{"compound": "ZrBeSi", "space_group": "P6₃/mmc", "system": "under biaxial strain of -0.75% in the (101̄0) plane", "method": "PBEsol", "E_strained − E_unstrained [meV per atom]": 1.494, "average in-plane normal stress (+ tensile, − compressive) [GPa]": -2.370}
{"compound": "GeSi₂C₂Sn", "space_group": "Imm2", "system": "uniaxially strained by +1% along [010], zero transverse strain", "method": "MACE-MPA-0 (machine-learned potential)", "E_strained − E_unstrained [meV per atom]": 0.553, "uniaxial stress (tension positive) [GPa]": 1.165}
{"compound": "ZrS2", "system": "sheet, +2% biaxial strain in its plane", "method": "GFN1-xTB (tight binding)", "E_strained − E_unstrained [meV per atom]": 6.505, "avg. in-plane σ_2D (tension > 0) [N/m]": 1.212}
{"compound": "KCu₄Se₃", "space_group": "P4/mmm", "system": "-1.2% axial strain in the [100] direction", "method": "MACE-MPA-0 (machine-learned potential)", "E_strained − E_unstrained [meV per atom]": 0.421, "uniaxial stress (tension positive) [GPa]": -0.554}
{"compound": "C14 HfOs₂", "system": "-0.75% axial strain in the [112̄0] direction", "method": "MACE-MPA-0 (machine-learned potential)", "E_strained − E_unstrained [meV per atom]": 0.725, "uniaxial stress (tension positive) [GPa]": -1.848}
{"compound": "Ge₉Si", "space_group": "I4̄m2", "system": "under biaxial strain of -2.4% in the (001) plane", "method": "PET-OMat-S (machine-learned potential)", "E_strained − E_unstrained [meV per atom]": 9.986, "average in-plane normal stress (+ tensile, − compressive) [GPa]": -2.946}
{"compound": "Cd₃HgS₄", "space_group": "P3m1", "system": "+2% axial strain in the [112̄0] direction", "method": "Stillinger-Weber (force field)", "E_strained − E_unstrained [meV per atom]": 2.917, "uniaxial stress (tension positive) [GPa]": 1.856}
{"compound": "Ag₅CuSn₂", "space_group": "Pm", "system": "-2% axial strain in the [010] direction", "method": "PET-OMat-S (machine-learned potential)", "E_strained − E_unstrained [meV per atom]": 1.171, "uniaxial stress (tension positive) [GPa]": -1.010}
{"compound": "GeSi₃O₈", "space_group": "Pmmm", "system": "under biaxial strain of +2.4% in the (001) plane, other dimensions fixed", "method": "PET-OMAD-S+D3(BJ) (machine-learned potential)", "E_strained − E_unstrained [meV per atom]": 22.43, "average in-plane normal stress (+ tensile, − compressive) [GPa]": 17.58}
{"compound": "InN", "space_group": "F-43m", "system": "+3% biaxial strain in the (111) plane", "method": "PET-MAD-S 1.6 (machine-learned potential)", "E_strained − E_unstrained [meV per atom]": 23.46, "average in-plane normal stress (+ tensile, − compressive) [GPa]": 7.659}
{"compound": "HgZn₃S₂Se₂", "space_group": "Amm2", "system": "under biaxial strain of -1% in the (010) plane", "method": "MACE-MPA-0+D3(BJ) (machine-learned potential)", "E_strained − E_unstrained [meV per atom]": 1.523, "average in-plane normal stress (+ tensile, − compressive) [GPa]": -1.078}
{"compound": "shandite Ni₃Sn₂S₂", "system": "under biaxial strain of +1% in the (101̄0) plane, other dimensions fixed", "method": "PET-OMat-S (machine-learned potential)", "E_strained − E_unstrained [meV per atom]": 1.757, "average in-plane normal stress (+ tensile, − compressive) [GPa]": 1.619}
{"compound": "Cd₅HgZn₂Se₈", "space_group": "P3m1", "system": "+1% axial strain in the [0001] direction", "method": "Stillinger-Weber (force field)", "E_strained − E_unstrained [meV per atom]": 0.648, "uniaxial stress (tension positive) [GPa]": 0.778}
{"compound": "GeSi₅", "space_group": "I4̄m2", "system": "under biaxial strain of -2.25% in the (001) plane, other dimensions fixed", "method": "PBE", "E_strained − E_unstrained [meV per atom]": 14.01, "average in-plane normal stress (+ tensile, − compressive) [GPa]": -4.960}
{"compound": "Ga₅As₃Sb₂", "space_group": "R3m", "system": "under biaxial strain of -1% in the (0001) plane", "method": "SevenNet-0 (machine-learned potential)", "E_strained − E_unstrained [meV per atom]": 1.351, "average in-plane normal stress (+ tensile, − compressive) [GPa]": -0.848}
{"compound": "rutile tin dioxide", "space_group": "P4₂/mnm", "system": "uniaxially strained by +1.5% along [100], zero transverse strain", "method": "PBEsol", "remark": "doubtful", "E_strained − E_unstrained [meV per atom]": 1.753}
{"compound": "InAlPAs", "space_group": "Pmm2", "system": "under biaxial strain of -1.5% in the (001) plane", "method": "SevenNet-l3i5 (machine-learned potential)", "E_strained − E_unstrained [meV per atom]": 3.368, "average in-plane normal stress (+ tensile, − compressive) [GPa]": -1.451}
{"compound": "Fe₂Pt₃Co₃", "space_group": "P4mm", "system": "under biaxial strain of +1.6% in the (001) plane", "method": "PBEsol", "remark": "doubtful", "E_strained − E_unstrained [meV per atom]": 5.641}
{"compound": "Ba₂YTi₃O₈", "space_group": "P4/mmm", "system": "[001]–[100] shear strain: +3%", "method": "PET-OMAD-S (machine-learned potential)", "E_strained − E_unstrained [meV per atom]": 3.402, "shear component of the stress tensor [GPa]": 2.893}
{"compound": "Sn₂SeTe", "space_group": "P4/mmm", "system": "under biaxial strain of +1.5% in the (100) plane", "method": "r²SCAN+rVV10", "E_strained − E_unstrained [meV per atom]": 3.912, "average in-plane normal stress (+ tensile, − compressive) [GPa]": 1.429}
{"compound": "Pb₂SSe", "system": "free-standing 2D crystal, +4% uniaxial strain along the shortest lattice vector", "method": "LDA", "E_strained − E_unstrained [meV per atom]": 8.699, "in-plane uniaxial stress (+ tensile, − compressive) [N/m]": 1.561}
{"compound": "Fe₃Pt₄Ni₅", "space_group": "Pmmm", "system": "+2.4% axial strain in the [001] direction", "method": "MACE-MPA-0 (machine-learned potential)", "E_strained − E_unstrained [meV per atom]": 4.158, "uniaxial stress (tension positive) [GPa]": 4.342}
{"compound": "Mg5ZnO6", "space_group": "P31m", "system": "+0.75% shear strain between [11-20] and [0001]", "method": "rigid-ion Morse (force field)", "E_strained − E_unstrained [meV per atom]": 0.085, "shear component of the stress tensor [GPa]": 0.305}
{"compound": "HfO₂ (hafnia)", "space_group": "P4₂/nmc", "system": "under biaxial strain of +2% in the (001) plane", "method": "r2SCAN", "E_strained − E_unstrained [meV per atom]": 16.08, "average in-plane normal stress (+ tensile, − compressive) [GPa]": 11.86}
{"compound": "MoCoZn₂", "space_group": "P4/mmm", "system": "[001]–[110] shear strain: +2.25%", "method": "MACE-MPA-0 (machine-learned potential)", "E_strained − E_unstrained [meV per atom]": 1.970, "shear component of the stress tensor [GPa]": 2.059}
{"compound": "CuO (cupric oxide)", "space_group": "P4₂/mmc", "system": "under biaxial strain of +3% in the (100) plane", "method": "SevenNet-0 (machine-learned potential)", "E_strained − E_unstrained [meV per atom]": 13.84, "average in-plane normal stress (+ tensile, − compressive) [GPa]": 6.759}
{"compound": "Sn3Ge3Si4", "space_group": "Imm2", "system": "+1.5% uniaxial strain along [010], other dimensions held", "method": "GFN1-xTB (tight binding)", "E_strained − E_unstrained [meV per atom]": 1.964, "uniaxial stress (tension positive) [GPa]": 1.620}
{"compound": "Ti3MoSi3Ge", "space_group": "Pm", "system": "-2% uniaxial strain along [100]", "method": "PET-MAD-S 1.6 (machine-learned potential)", "E_strained − E_unstrained [meV per atom]": 1.439, "uniaxial stress (tension positive) [GPa]": -1.832}
{"compound": "Mn₆AuGaC₂", "space_group": "P4/mmm", "system": "under biaxial strain of +1% in the (100) plane, other dimensions fixed", "method": "r2SCAN", "remark": "doubtful: it includes the strain energy of another functional's geometry", "E_strained − E_unstrained [meV per atom]": -9.068}
{"compound": "CoNi₅O₆", "space_group": "P3̄m1", "system": "under biaxial strain of +2.4% in the (0001) plane", "method": "rigid-ion Morse (force field)", "E_strained − E_unstrained [meV per atom]": 11.86, "average in-plane normal stress (+ tensile, − compressive) [GPa]": 8.226}
{"compound": "Ni₂CuAl₃", "space_group": "Pm", "system": "under biaxial strain of +1.5% in the (100) plane, other dimensions fixed", "method": "MACE-MPA-0 (machine-learned potential)", "E_strained − E_unstrained [meV per atom]": 4.945, "average in-plane normal stress (+ tensile, − compressive) [GPa]": 3.919}
{"compound": "Sn₃Ge₃N₈", "space_group": "Pm", "system": "under biaxial strain of +1.5% in the (100) plane", "method": "PBE", "E_strained − E_unstrained [meV per atom]": 3.423, "average in-plane normal stress (+ tensile, − compressive) [GPa]": 2.793}